hybrid DFT (HSE06) gives a H interstitial in 4H-SiC (4H polytype, charge 0, spin 1/2, about C3v symmetry, nucleus: C with 4 Si at 1.88 to 1.89 Å, 3.83 Å from the atom with the most spin, mean of 3 alike) (remark: this charge is never the stable one) a smallest-magnitude principal value of the ¹³C hyperfine tensor of 14.4 MHz, a middle principal component of the carbon-13 HFC tensor (ordered by magnitude) of 14.4 MHz, a largest-magnitude principal value of the ¹³C hyperfine tensor of 19.8 MHz and a core polarisation term of the ¹³C isotropic HFCC of -1.51 MHz.